Mg₃VO₄ (space group No. 65) by r2SCAN+U → modulus of rigidity 127 GPa, tensile modulus 306 GPa
Gd₃ErTi₄O₁₄ (space group No. 166) by r2SCAN → modulus of rigidity 108 GPa, tensile modulus 276 GPa
NaOH (space group P21/c) by r2SCAN+rVV10 → modulus of rigidity 21 GPa, tensile modulus 54 GPa
Nb₄V₆Pt₅B₁₈ (space group No. 164) by r2SCAN → modulus of rigidity 156 GPa, tensile modulus 393 GPa
FeTiN₂ (space group No. 62) by r2SCAN → modulus of rigidity 71 GPa, tensile modulus 191 GPa
Hf3Zr5O15 (space group P1) by r2SCAN → modulus of rigidity 88 GPa, tensile modulus 225 GPa
Ac₂Si₂Se₇ (space group No. 14) by r2SCAN → modulus of rigidity 14 GPa, tensile modulus 37 GPa
KBaMn3As3 (space group P4/nmm) by r2SCAN+rVV10 → modulus of rigidity 26 GPa, tensile modulus 65 GPa
TiV₂W (space group No. 225) by r2SCAN → modulus of rigidity 64 GPa, tensile modulus 170 GPa
Zn₂Hf₅N₄ (space group No. 194) by r2SCAN → modulus of rigidity 125 GPa, tensile modulus 306 GPa
Ta₈InTe (space group No. 84) by r2SCAN+rVV10 → modulus of rigidity 82 GPa, tensile modulus 215 GPa
V₄Os (space group No. 131) by r2SCAN → modulus of rigidity 90 GPa, tensile modulus 240 GPa
Ra₃Ba₁₃O₁₆ (space group No. 229) by r2SCAN → modulus of rigidity 36 GPa, tensile modulus 93 GPa
Sr₂TeBr₂ (space group No. 164) by r2SCAN+rVV10 → modulus of rigidity 12 GPa, tensile modulus 31 GPa
KBi₂ (space group No. 12) by r2SCAN+rVV10 → modulus of rigidity 10 GPa, tensile modulus 25 GPa
ScTi₄N₄ (space group No. 87) by r2SCAN → modulus of rigidity 154 GPa, tensile modulus 376 GPa
Sc₂CS (space group No. 166) by r2SCAN → modulus of rigidity 98 GPa, tensile modulus 237 GPa
Sc₄AsSe₃ (space group No. 139) by r2SCAN+rVV10 → modulus of rigidity 54 GPa, tensile modulus 134 GPa
Ba3Lu2O5I2 (space group I4/mmm) by r2SCAN → modulus of rigidity 24 GPa, tensile modulus 58 GPa
Ba2Pt3O8 (space group C2/m) by r2SCAN → modulus of rigidity 33 GPa, tensile modulus 91 GPa
PtCu2Be9 (space group P-4m2) by r2SCAN → modulus of rigidity 142 GPa, tensile modulus 327 GPa
LiCu₅P₂S₈ (space group No. 6) by r2SCAN → modulus of rigidity 33 GPa, tensile modulus 88 GPa
CdRh₂S₄ (space group No. 227) by r2SCAN+rVV10 → modulus of rigidity 37 GPa, tensile modulus 101 GPa
Hf₃Ta₃Sn₂C₄ (space group No. 164) by r2SCAN → modulus of rigidity 100 GPa, tensile modulus 256 GPa
ZnAl₃GeN₅ (space group No. 1) by r2SCAN → modulus of rigidity 119 GPa, tensile modulus 299 GPa
Cs₉K₃Mn₂W₄O₂₄ (space group No. 2) by r2SCAN+U → modulus of rigidity 12 GPa, tensile modulus 32 GPa
GaZr₄P₂Te₄ (space group No. 51) by r2SCAN → modulus of rigidity 28 GPa, tensile modulus 69 GPa
Li3CuO3 (space group P42/mnm) by r2SCAN+rVV10 → modulus of rigidity 37 GPa, tensile modulus 98 GPa
RbLa2ThSb2Te2 (space group R-3m) by r2SCAN+rVV10 → modulus of rigidity 24 GPa, tensile modulus 60 GPa
Rh₃Pt₈Ge (space group No. 164) by r2SCAN → modulus of rigidity 72 GPa, tensile modulus 199 GPa
Ca₂Cu₂Sn₃ (space group No. 63) by r2SCAN+rVV10 → modulus of rigidity 39 GPa, tensile modulus 97 GPa
WZnGa₂ (space group No. 139) by r2SCAN+rVV10 → modulus of rigidity 114 GPa, tensile modulus 279 GPa